First-principles data

At the TASK level, triclinic TiSnS<sub>2</sub>Se<sub>2</sub> (space group P1) shows a D(E) averaged from about 0.4 eV below to about 0.4 eV above E<sub>F</sub> of 0.117 states/eV per atom.

According to PBEsol, trigonal LiTlGeF<sub>6</sub> (space group P312) has a Debye temperature from elastic constants of 217.2 K.